unimolecular decomposition of TiCl4(g) to TiCl3(g) and Cl(g) by CCSD(T)//ωB97X-D3(BJ) (remark: not checked against measurements; some of this molecule's thresholds have a large triples correction) → bond dissociation energy at 0 K 3.96 eV
dissociation of gaseous Ru(CO)(PH3) into Ru(PH3) and CO by r2SCAN-D4//ωB97X-D3(BJ) (remark: not checked against measurements; a ground state's spin is unsure; a species has a lower, rearranged form) → bond dissociation energy at 0 K 2.67 eV
unimolecular decomposition of WOI2(g) to WI2(g) and O(g) by B2GP-PLYP-D3(BJ)//ωB97X-D3(BJ) (remark: not checked against measurements) → bond dissociation energy at 0 K 7.91 eV
gas-phase dissociation ZrCl4(OMe2) → ZrCl3(OMe2) + Cl by PBE0-D3(BJ)//ωB97X-D3(BJ) (remark: not checked against measurements) → bond dissociation energy at 0 K 4.67 eV
gas-phase dissociation Zn(OH)(acac) → Zn(OH) + acac, acac: acetylacetonato by PBE0-D3(BJ)//ωB97X-D3(BJ) (remark: not checked against measurements) → bond dissociation energy at 0 K 3.99 eV
the gas-phase dissociation NCl2 → NCl + Cl by B2GP-PLYP-D3(BJ)//ωB97X-D3(BJ) (remark: not checked against measurements) → bond dissociation energy at 0 K 1.83 eV
unimolecular decomposition of HfCl4(PH3)(g) to HfCl3(PH3)(g) and Cl(g) by B2GP-PLYP-D3(BJ)//ωB97X-D3(BJ) (remark: not checked against measurements) → bond dissociation energy at 0 K 5.15 eV
gas-phase dissociation MoMe → Mo + CH3 by B2GP-PLYP-D3(BJ)//ωB97X-D3(BJ) (remark: not checked against measurements) → bond dissociation energy at 0 K 2.10 eV
gas-phase dissociation SiF3(SMe) → SiF2(SMe) + F by PBE0-D3(BJ)//ωB97X-D3(BJ) (remark: not checked against measurements) → bond dissociation energy at 0 K 6.58 eV
unimolecular decomposition of F3NO(g) to NF3(g) and O(g) by CCSD(T)//ωB97X-D3(BJ) (remark: not checked against measurements) → bond dissociation energy at 0 K 2.80 eV
gas-phase dissociation TaF5(SMe2) → TaF4(SMe2) + F by ωB97M-V//ωB97X-D3(BJ) (remark: not checked against measurements) → bond dissociation energy at 0 K 6.18 eV
dissociation of gaseous SnF3(OH) into SnF3 and OH by CCSD(T)//ωB97X-D3(BJ) (remark: not checked against measurements) → bond dissociation energy at 0 K 3.78 eV